rhombohedral Sb2Te3, Cr dopant on a Sb site by DD-RSH-CAM (remark: this charge state isn't settled) → nearest-neighbour Cr–Te distance, charge state -1 2.85 Å, off-centre displacement of the Cr atom at charge -1 0.19 Å